{"compound": "TS for Ti-O bond breaking by H2O in the Ti(OH)2F-OTi(OH)3 cluster model of TiO2, in water", "system": "3 further explicit waters, in pure water, hydrolysis; at this point: Ti-O breaks", "method": "ωB97M-V/SMD//B3LYP-D4", "Wiberg bond order (WBO) of the titanium–oxygen bond to the leaving group": 0.03, "charge of the central Ti in Knizia's intrinsic atomic orbital scheme [e]": 1.42}
{"compound": "m-hafnium dioxide", "system": "sulfur–fluorine defect pair (S_O–F_O), charge 0, spin 1/2, on the O site with 3 Hf at a mean 2.08 Å and the O site with 3 Hf at a mean 2.08 Å, about C1 symmetry, nucleus: Hf with 5 O at 2.12 to 2.20 Å, 1 F at 2.30 Å and 1 S at 2.40 Å, with the most spin", "method": "DD-PBE0 on HSE06 geometries", "remark": "hardly checked against measurements for such a metal; this charge is never the stable one; the orbital term is left out, and may be large; the isotropic part lacks core polarization", "A_iso(¹⁷⁷Hf) [MHz]": -34.2, "¹⁷⁷Hf anisotropic hyperfine parameter b (A∥ = a + 2b) [MHz]": -6.84}
{"compound": "O vacancy with added H and F near the interface of GeO2 on Ge(001)", "system": "depth in a-GeO2 = 0.4 Å, relative to interface 1", "method": "DFT (r2SCAN)", "remark": "one site in one model; not checked against measurements", "Eb (>0 bound, free-atom H and F reference), q = +2 conserved [eV]": 7.77, "Eb (>0 bound, free-atom H and F reference), q = +1 conserved [eV]": 6.68, "Eb (>0 bound, free-atom H and F reference), q = 0 conserved [eV]": 7.26, "binding energy (positive if bound) relative to a free H atom and a free F atom (Fermi level at the VBM of Ge) [eV]": 7.26, "binding energy (positive if bound) relative to a free H atom and a free F atom (Fermi level at mid-gap of Ge) [eV]": 7.26, "binding energy (positive if bound) relative to a free H atom and a free F atom (Fermi level at the CBM of Ge) [eV]": 7.26}
{"compound": "Hf(OH)2I2···H2O precursor complex on the gas-phase protolysis pathway to Hf(OH)3I + HI", "system": "S = 0", "method": "ωB97X-D3(BJ)", "r(H–I) for the bond made in the reaction [angstrom]": 2.83, "Mayer bond order of the new H–I bond made by the reaction": 0.03}
{"compound": "gaseous SnCl3(OMe)", "system": "name: trichloro(methoxo)tin", "method": "G0W0@ωB97X-D3(BJ)//ωB97X-D3(BJ)", "remark": "not checked against measurements", "ionisation energy of occupied level 2, counted from the highest, degenerate levels grouped [eV]": 11.8, "ionisation energy of occupied level 3, counted from the highest, degenerate levels grouped [eV]": 12.3, "ionisation energy of occupied level 4, counted from the highest, degenerate levels grouped [eV]": 12.7, "ionisation energy of occupied level 5, counted from the highest, degenerate levels grouped [eV]": 13.0, "ionisation energy of occupied level 6, counted from the highest, degenerate levels grouped [eV]": 14.1, "ionisation energy of occupied level 7, counted from the highest, degenerate levels grouped [eV]": 15.4}
{"compound": "a single Sb adatom on TiN(111), with a full layer of NH in the places of the next N", "method": "r²SCAN+rVV10", "remark": "an idealized termination", "nearest-neighbour distance to H at the saddle point for the most facile hop [angstrom]": 1.76, "vertical distance above the clean surface's outermost atom at the saddle of the minimum-barrier hop [angstrom]": 0.81, "Bader partial charge at the lowest-barrier hop's transition state [e]": 1.26, "size of the adatom's Hirshfeld spin moment at the activated state of the easiest hop [μ_B]": 0.00}
{"compound": "cubic iridium", "space_group": "Fm-3m, #225", "system": "Cu_Ir-N_i pair, cell with 108 lattice sites, defect–defect distance 4.25 Å, 1 bridging host atom, N 4-fold coordinated to Ir", "method": "DFT (r2SCAN)", "remark": "not checked against measurements", "E_bind (> 0 attractive, < 0 repulsive) [eV]": 0.074}
{"compound": "zinc-blende GaAs", "space_group": "F-43m", "system": "interstitial Mn, charge +2, 5 unpaired electrons, no free-carrier scattering", "method": "HSE06 (partly with r²SCAN force constants) + T-matrix and Boltzmann transport", "remark": "the same calculation in r2SCAN missed its lab check on dopants that give free carriers; the defect's scattering is probably a little low; leaves out scattering by the defect's spin or reorientation", "defect concentration for a 10% reduction in lattice thermal conductivity at 300 K [cm^-3]": 1.9e+19, "defect concentration for a 50% reduction in lattice thermal conductivity at 300 K [cm^-3]": 2.9e+20}
{"compound": "4H-silicon carbide", "system": "gold at the silicon position (Au_Si), 4H polytype, charge -2, spin 1/2, on the hexagonal site of Si, about Cs symmetry, nucleus: C with 3 Si at 1.81 to 1.84 Å and 1 Au at 2.14 Å, 2.14 Å from the atom with the most spin, mean of 2 alike", "method": "r²SCAN on HSE06 geometries", "remark": "in a test radical the isotropic part was over 25% off the all-electron value", "¹³C Fermi contact term a [MHz]": 40.8, "dipolar ¹³C hyperfine coupling constant T (A∥ = a_iso + 2T) [MHz]": 23.1}
{"compound": "hexagonal La2O3", "space_group": "P-3m1", "system": "Mn on La's site, charge 0, spin 2, about C1 symmetry, nucleus: O with 1 Mn at 1.93 Å and 4 La at 2.72 to 2.89 Å, 1.93 Å from the atom with the most spin", "method": "r²SCAN on HSE06 geometries", "¹⁷O quadrupolar coupling constant CQ [MHz]": -3.42, "net spin within the atom's Voronoi cell [electrons]": 0.040}
{"compound": "α-aluminium oxide", "system": "zinc–lanthanum defect pair (Zn_Al–La_Al), charge 0, spin 1/2, about C1 symmetry, nucleus: Zn with 4 O at 1.88 to 2.06 Å, part of the defect, 2.43 Å from the atom with the most spin", "method": "hybrid DFT (HSE06)", "remark": "the isotropic part lacks core polarization", "a_iso(⁶⁷Zn) [MHz]": -10.2, "axial hyperfine parameter b(⁶⁷Zn) (where A∥ = a + 2b) [MHz]": -0.91}
{"compound": "Ge at a Σ = 19 (116)[1-10] symmetric tilt GB in body-centred cubic Mo", "system": "Γ = 1/0.61 atoms/nm²", "method": "RPBE", "remark": "only its sign in r2SCAN was checked against measurements", "Rice-Wang change in work of separation per solute atom, solute at its most stable site on either fracture surface (negative if embrittling) [eV]": -0.88}
{"compound": "bixbyite In2O3", "space_group": "Ia-3", "system": "Mg on In's site next to a vacancy of In, in its lowest form at each charge", "method": "DFT (r2SCAN)", "remark": "the pair may not be bound; not checked against measurements", "relaxation volume ΔV_rel of the -3 charge state, Fermi energy at the valence band edge [Å3]": 3.6, "Ω_rel for q = -3 with EF at the conduction-band minimum [Å3]": -12.6}
{"compound": "gaseous VH(vinyl)3", "system": "name: hydridotrivinylvanadium", "method": "PBE0-D3(BJ)//ωB97X-D3(BJ)", "remark": "not checked against measurements", "ionization energy without geometry relaxation [eV]": 7.06, "IP_ad (cation rearranges during geometry optimization) [eV]": 3.93, "vertical EA [eV]": 0.65, "EA (adiabatic, to the rearranged anion) [eV]": 1.98, "vertical detachment energy of the rearranged anion [eV]": 2.46}
{"compound": "atomic O adsorbed on Si-terminated PtSi(011) (axes b < a < c) precovered with 15.8 Si per nm²", "system": "1.58 nm² cell", "method": "optB88-vdW//rev-vdW-DF2", "remark": "the same calculation in rev-vdW-DF2 missed its lab check on clean surfaces; the surface itself rearranges; the search may have missed a lower arrangement of the layer", "adsorption energy relative to that on the clean surface (positive = destabilized) [eV]": -0.57}
{"compound": "(101) face of alpha-cristobalite SiO2 carrying 4.9 hydroxyls per square nanometre as single silanols", "system": "O atom (in H5O3Si2; bonded to H and O; accepting an H bond from O, donating an H bond to O) of the adsorbed product of the step O-SiH2(SiH3)* + O3 → O-SiH(SiH3)(OOOH)* (earlier: Si3H8 binds at O-H and loses SiH3 as SiH4), adsorption density 0.61 nm⁻²", "method": "r²SCAN ΔSCF on r²SCAN+rVV10 geometries", "remark": "its lab check passed, but had no case like this; the product may have lower forms; less sure, as electrons probably drifted into a level that the hole pulls down", "binding energy Eb of the oxygen 1s level with respect to the vacuum level of the surface without adsorbates (calibrated to one measured line) [eV]": 539.39, "O 1s BE shift from the substrate signal [eV]": 1.42, "core-hole screening contribution to the O 1s BE shift relative to the substrate signal [eV]": -0.18}
{"compound": "Si-terminated HfSi(210) (axes b < c < a) step HfF* + H* → Hf* + HF*", "method": "harmonic transition-state theory on optB88-vdW//rev-vdW-DF2", "remark": "the same calculation in rev-vdW-DF2 missed its lab check on barriers", "log10 of the reverse rate constant in s⁻¹ at 300 °C, per site at unit coverages": 10.5}
{"compound": "amorphous In-Ga-Zn oxide (In:Ga:Zn = 1:2:1)", "system": "O atom (bonded to 3 Ga; 2.82 Å from the defect) at an O vacancy (charge 0; the missing O was bonded to 1 In and 3 Ga; nearest metals Ga at 1.4 Å, In at 2.0 Å, Ga at 2.3 Å, Ga at 2.6 Å and Ga at 3.5 Å)", "method": "HSE06 on r²SCAN geometries", "remark": "such values missed their lab check; a learned potential made the glass", "¹⁷O C_Q [MHz]": 6.80}
{"compound": "atomic P on the Al/Ru-terminated RuAl(110) surface", "system": "1.3 P atoms/nm², most stable site", "method": "rev-vdW-DF2", "P vibrational frequency (lowest of three modes, frozen lattice) [1/cm]": 104, "middle of the three vibrational frequencies of P (host atoms fixed) [1/cm]": 313, "vibrational wavenumber of P in the frozen host (highest of its three modes) [1/cm]": 360}
{"compound": "amorphous SiOCN with 11% H and one added Ru atom", "system": "charge state q = 0, arithmetic mean over cells", "method": "DFT (r2SCAN)", "remark": "the glass is a bond-switching model; a saddle is unconfirmed", "Bader charge of Ru at the transition state of migration [e]": 0.17, "network deformation energy of the glass in the activated state of the diffusion hop [eV]": 2.40}
{"compound": "polar orthorhombic (Pca21) HfO2 with Sr on 3.12% of the cation sites, compensating vacancies on 1.56% of the O sites and uncompensated vacancies on 3.12% of the O sites", "system": "stress-free, one quasi-random Hf31SrO61 cell, single domain, axis 1 the long one and 3 along the polarization as counted from fluorite", "method": "DFT (PBEsol)", "remark": "not checked against measurements", "elastic stiffness C44 [GPa]": 84, "elastic stiffness C55 [GPa]": 81, "elastic stiffness C66 [GPa]": 116}
{"compound": "amorphous multicomponent oxide with In, Ga and Zn cations in a mole ratio of 2:3:1", "system": "In atom (bonded to 5 O; 3.14 Å from the defect) at an O vacancy holding two H (charge 0; as two H on metals; the missing O was bonded to 2 In and 1 Ga; nearest metals Ga at 1.8 Å, In at 2.1 Å, In at 2.5 Å, Ga at 3.0 Å and Zn at 3.0 Å)", "method": "HSE06 on r²SCAN geometries", "remark": "such values missed their lab check, which had only other elements; a learned potential made the glass", "indium-115 quadrupolar coupling C_Q [MHz]": -236}
{"compound": "alpha-gallium(III) nitride", "system": "manganese–beryllium defect pair (Mn_Ga–Be_Ga), charge -1, spin 2, about Cs symmetry, nucleus: Ga with 4 N at 1.95 to 1.96 Å, 3.18 Å from the atom with the most spin", "method": "DD-PBE0 on HSE06 geometries", "remark": "the isotropic part lacks core polarization", "Fermi contact term for ⁶⁹Ga [MHz]": 10.3, "Ga-69 dipolar hyperfine constant A_dip (A∥ = A_iso + 2A_dip) [MHz]": 0.72}
{"compound": "Pca2₁ ZrO2 with 12.5% Sc on cation sites, compensated by vacancies on 3.12% of O sites", "system": "ε_biax = 0%, (001) film, one Zr28Sc4O62 SQS, monodomain, axes: 1 long, 3 along P (P = 0 in fluorite)", "method": "DFT-LDA", "remark": "not checked against measurements; the polar phase is strongly distorted; functionals disagree widely", "effective d33 of a film clamped by its substrate, along the film normal [pm/V]": 1.67}
{"compound": "Al3Sc", "space_group": "Pm-3m", "system": "randomly placed interstitial F atoms, 12.0 per 100 lattice sites, atoms at rest, averaged over directions", "method": "LDA + Kubo-Greenwood on PBEsol geometries", "remark": "not checked against measurements; the interstitials may not be on their most stable site; not fully relaxed", "ρ0 [μΩ·cm]": 120, "concentration-normalised residual resistivity of the defects [μΩ cm per % of sites]": 10}
{"compound": "the product complex of the gas-phase ligand exchange ReCl5 + BH3 → ReHCl4 + BH2Cl", "system": "triplet", "method": "ωB97X-D3(BJ)", "r(B–Cl) for the bond made in the reaction [angstrom]": 1.77, "Mayer bond order of the new B–Cl bond made by the reaction": 1.25}
{"compound": "InGaZnO4 (amorphous, OH coverage 6.9 nm⁻²)", "system": "reaction O-H* + InMe2(dmp) → O-InMe(dmp)* + CH4 (first ligand exchange; dmp = 3-dimethylaminopropyl), simulation cell of area 1.16 nm²", "method": "r²SCAN+rVV10", "remark": "one patch of a glass that a learned potential made", "TS bond length of the new H-C bond [angstrom]": 1.44, "TS bond length of the new In-O bond [angstrom]": 2.93, "TS bond length of the scissile O-H bond [angstrom]": 1.20, "TS bond length of the scissile In-C bond [angstrom]": 2.45, "lower bound for the imaginary frequency ν‡ at the saddle point [1/cm]": 989}
{"compound": "adsorbate-free Co(0001)", "system": "band of the symmetric Co-O stretch of O bonded to three Co and Mo (mixed with the Mo-O stretch of O bonded to three Co and Mo; one mode per cell) at the reacting site after the step MoOCl4 → MoOCl3* + Cl*, simulation cell of 0.8 nm²", "method": "rev-vdW-DF2", "remark": "the product may have lower forms", "mean bond length ⟨r⟩ of the stretching bonds [angstrom]": 2.158}
{"compound": "cubic (zinc-blende) ZnS(110) with H2S adsorbed two-thirds molecularly and one-third dissociatively as SH and H, at one molecule per surface Zn site", "system": "band of the wag of SH2 bonded to Zn (mixed with the rock of SH2 bonded to Zn; the higher in wavenumber of 2 such; one mode per cell) at the reacting site before the step S-H* + SiMe3(NMe2) → S-SiMe3* + HNMe2, simulation cell of 1.2 nm²", "method": "rev-vdW-DF2", "remark": "not checked against measurements", "IR intensity per cell from the dynamic dipole normal to the surface [km/mol]": 0.0}
{"compound": "clean β-Ga2O3(010) surface", "system": "C atom (bonded to H and 2 C) of intact adsorbed hexafluoroacetylacetone (enol), adsorption density 0.73 nm⁻²", "method": "PBEsol ΔSCF on r²SCAN+rVV10 geometries", "remark": "its lab check passed, but had no case like this; the surface is metastable, as it has a lower form; at best metastable, as a reacted form is lower; a bond of the surface opens", "binding energy Eb of the carbon 1s level with respect to the vacuum level of the surface without adsorbates (calibrated to one measured line) [eV]": 290.79}
{"compound": "bare Au(111)", "system": "ordered monolayer of the carboxylic acid C7H5F9O2 (R-COOH → RCOO* + ½ H2, R = 1H,1H,2H,2H-perfluorohexyl), 2.29 molecules per nm², 1 per cell", "method": "rev-vdW-DF2", "remark": "this kind of calculation missed its lab check; without the herringbone reconstruction", "height of the monolayer's topmost atom above that of the uncoated surface, excluding hydrogen atoms [angstrom]": 7.2}
{"compound": "Ta-doped Σ9 (114)[1-10] symmetric tilt grain boundary of fcc Rh", "system": "Γ = 1/1.23 atoms/nm²", "method": "DFT (PBEsol)", "remark": "only its sign in r2SCAN was checked against measurements; the fracture surfaces are metastable", "Rice-Wang change in work of separation per solute atom, solute at its most stable site on either fracture surface (negative if embrittling) [eV]": -0.12}